{"compound": "Ca₂ZrS₄", "space_group": "Pnma", "method": "r2SCAN+rVV10", "net spin moment [μB per atom]": 0.00}
{"compound": "AuInTe₂", "space_group": "I-42m", "method": "DFT (r2SCAN)", "net spin moment [μB per atom]": 0.00}
{"compound": "Fe₅AsN₄", "space_group": "I-4m2", "method": "r2SCAN+rVV10", "net spin moment [μB per atom]": 0.00}
{"compound": "CsIn(AsO₄)F", "space_group": "Pna2₁", "method": "HSEsol", "net spin moment [μB per atom]": 0.00}
{"compound": "La₃NbS₅", "space_group": "Pnma", "method": "r2SCAN+rVV10", "net spin moment [μB per atom]": 0.00}
{"compound": "Bi2NiS4", "space_group": "R-3m", "method": "r2SCAN+rVV10", "net spin moment [μB per atom]": 0.00}
{"compound": "ZrSnF₈", "space_group": "P4₂/m", "method": "DFT (r2SCAN)", "net spin moment [μB per atom]": 0.00}
{"compound": "orthorhombic lanthanum titanium trioxide", "method": "r2SCANh", "net spin moment [μB per atom]": 0.00, "experimental value": "LaTiO3 (phase not stated): saturation moment per atom 0.0014 μB (polycrystal, 4.2 K, weak ferromagnet, approximate value)"}
{"compound": "Co₂Zn₃Sb₄", "space_group": "P2₁", "method": "r2SCAN+rVV10", "net spin moment [μB per atom]": 0.00}
{"compound": "Fe18Al20Ge", "space_group": "P2/m", "method": "DFT (r2SCAN)", "net spin moment [μB per atom]": 0.00}
{"compound": "MgNb", "space_group": "R-3m", "method": "DFT (r2SCAN)", "remark": "the magnetic order is undecided", "net spin moment [μB per atom]": 0.11}
{"compound": "AlVO4", "space_group": "P-1", "method": "DFT (r2SCAN)", "net spin moment [μB per atom]": 0.00}